Simulation summary

formula  symmetry  case  theory  result
cinnabar-type mercuric oxide  -  (0001) biaxial strain, ε = -1.5%  PBE+D3(BJ)  strain perpendicular to the (0001) plane 1.156 %
cobalt antimony sulfide  P213, No. 198  -  MACE-MPA-0+D3(BJ) (machine-learned potential)  wavenumber of the lowest-lying optical phonon at the Brillouin zone centre (negative if imaginary) 118.0 cm-1
MgCd2O3  P3m1, No. 156  -  MACE-MPA-0 (machine-learned potential)  average volume per atom 15.4 Å^3/atom
MoWS4  -  sheet, +4.5% uniaxial strain in its plane, at right angles to a shortest lattice vector, other dimensions held  LAK  E_vac − E_CBM 4.55 eV